{"compound": "Cs2CoCl4F2", "space_group": "I4/mmm, #139", "method": "r2SCAN", "remark": "doubtful: the run may have ended in a false, metastable or unconverged electronic or spin state", "calculated E_g [eV]": 0.0}
{"compound": "GeBiTe3", "space_group": "P-31m, #162", "method": "LDA", "calculated E_g [eV]": 0.0}
{"compound": "BeZnGe2As4", "space_group": "I-4, #82", "system": "ε_[110] = -1%, uniaxial", "method": "HSE06", "calculated E_g [eV]": 1.2}
{"compound": "Cd3Mg3S5Te", "space_group": "P3m1, #156", "method": "HSE06", "calculated E_g [eV]": 1.0}